Q: What does DFT-r2SCAN give for Sc₂Pd₂Ga₃Al (Cm, monoclinic)?
A: The average Bader volume of Sc is 11.7 Å3, the average Bader volume of Pd is 23.5 Å3, the average Bader volume of Ga is 18.0 Å3 and the average Bader volume of Al is 10.5 Å3.

Task: estimate the DFT-r2SCAN result for phosphorus oxynitride (PON) (P3₂, trigonal).
Answer: average Bader volume of P 3.0 Å3, average Bader volume of O 13.6 Å3 and average Bader volume of N 16.9 Å3

Task: estimate the DFT-r2SCAN result for CaGd2O4 (Pnma).
Answer: average Bader volume of Ca 12.3 Å3, average Bader volume of Gd 14.4 Å3 and average Bader volume of O 14.5 Å3

Task: estimate the r2SCAN+U result for copper sulfate (CuSO₄) (P-42c, tetragonal).
Answer: average Bader volume of Cu 10.6 Å3, average Bader volume of S 3.4 Å3 and average Bader volume of O 15.5 Å3

Q: What does DFT-r2SCAN give for Cu₄Au₄Zn₃ (Immm, orthorhombic)?
A: The average Bader volume of Cu is 11.7 Å3, the average Bader volume of Au is 19.0 Å3 and the average Bader volume of Zn is 11.3 Å3.

Task: estimate the DFT-r2SCAN result for Li3TbHo2Se6 (C2/m).
Answer: average Bader volume of Li 4.1 Å3, average Bader volume of Tb 16.6 Å3, average Bader volume of Ho 15.7 Å3 and average Bader volume of Se 36.0 Å3

Q: What does DFT-r2SCAN give for Sr₃PdAg₃ (C2/m, monoclinic)?
A: The average Bader volume of Sr is 22.0 Å3, the average Bader volume of Pd is 30.3 Å3 and the average Bader volume of Ag is 35.0 Å3.

Task: estimate the r2SCAN+rVV10 result for C₁₂H₁₀Cl₃N₂Sb (P-1, triclinic).
Answer: average Bader volume of N 14.0 Å3, average Bader volume of H 6.0 Å3, average Bader volume of C 10.7 Å3, average Bader volume of Sb 19.4 Å3 and average Bader volume of Cl 32.1 Å3

Q: What does DFT-r2SCAN give for Ba₃Nb₂O₇ (I4/mmm, tetragonal)?
A: The average Bader volume of Ba is 22.8 Å3, the average Bader volume of Nb is 9.9 Å3 and the average Bader volume of O is 13.3 Å3.

Task: estimate the r2SCAN+rVV10 result for KHg₅Cl₁₁ (C2/m, monoclinic).
Answer: average Bader volume of K 22.8 Å3, average Bader volume of Hg 21.8 Å3 and average Bader volume of Cl 29.0 Å3

Task: estimate the DFT-r2SCAN result for Fe₂Ni₃ (Fdd2, orthorhombic).
Answer: average Bader volume of Fe 10.6 Å3 and average Bader volume of Ni 11.6 Å3

Task: estimate the DFT-r2SCAN result for Ca₂Au₃Ga₄Bi (P-4m2, tetragonal).
Answer: average Bader volume of Ca 15.2 Å3, average Bader volume of Au 28.5 Å3, average Bader volume of Ga 18.4 Å3 and average Bader volume of Bi 28.2 Å3

Q: What does DFT-r2SCAN give for TaCrMnGa (F-43m, cubic)?
A: The average Bader volume of Ta is 15.6 Å3, the average Bader volume of Cr is 12.0 Å3, the average Bader volume of Mn is 13.1 Å3 and the average Bader volume of Ga is 14.2 Å3.

Q: What does DFT-r2SCAN give for LiAc₃Ti₂O₉ (P-3m1, trigonal)?
A: The average Bader volume of Li is 2.7 Å3, the average Bader volume of Ac is 20.1 Å3, the average Bader volume of Ti is 6.5 Å3 and the average Bader volume of O is 12.4 Å3.

Task: estimate the DFT-r2SCAN result for Ca₂CuIrN₂ (Pmmm, orthorhombic).
Answer: average Bader volume of Ca 12.7 Å3, average Bader volume of Cu 17.6 Å3, average Bader volume of Ir 25.4 Å3 and average Bader volume of N 13.7 Å3

Q: What does DFT-r2SCAN give for Y₄NiPd₃ (Pm, monoclinic)?
A: The average Bader volume of Y is 16.4 Å3, the average Bader volume of Ni is 24.2 Å3 and the average Bader volume of Pd is 28.0 Å3.

Q: What does DFT-r2SCAN give for Pd4Zn (Fdd2)?
A: The average Bader volume of Pd is 15.7 Å3 and the average Bader volume of Zn is 11.3 Å3.

Task: estimate the DFT-r2SCAN result for Mg₆Rh₅Au (Cmmm, orthorhombic).
Answer: average Bader volume of Mg 5.2 Å3, average Bader volume of Rh 24.7 Å3 and average Bader volume of Au 26.4 Å3

Q: What does DFT-r2SCAN give for ScPd₈ (I4/mmm, tetragonal)?
A: The average Bader volume of Sc is 9.6 Å3 and the average Bader volume of Pd is 16.0 Å3.

Q: What does r2SCAN+rVV10 give for Ba₂GaAsTe₅ (Pnma, orthorhombic)?
A: The average Bader volume of Ba is 28.9 Å3, the average Bader volume of Ga is 17.0 Å3, the average Bader volume of As is 23.8 Å3 and the average Bader volume of Te is 43.1 Å3.

Task: estimate the r2SCAN+rVV10 result for Rb₂Hg₃Br₈ (C2/m, monoclinic).
Answer: average Bader volume of Rb 28.4 Å3, average Bader volume of Hg 25.0 Å3 and average Bader volume of Br 39.0 Å3

Q: What does DFT-r2SCAN give for Sc2ZrGaO (P4/mmm)?
A: The average Bader volume of Sc is 12.1 Å3, the average Bader volume of Zr is 17.9 Å3, the average Bader volume of Ga is 30.1 Å3 and the average Bader volume of O is 10.9 Å3.

Task: estimate the DFT-r2SCAN result for Lu2FeS4 (Fd-3m).
Answer: average Bader volume of Lu 13.5 Å3, average Bader volume of Fe 14.3 Å3 and average Bader volume of S 29.0 Å3

Q: What does r2SCAN+rVV10 give for MnVS₄ (C2/m, monoclinic)?
A: The average Bader volume of Mn is 8.9 Å3, the average Bader volume of V is 8.8 Å3 and the average Bader volume of S is 22.4 Å3.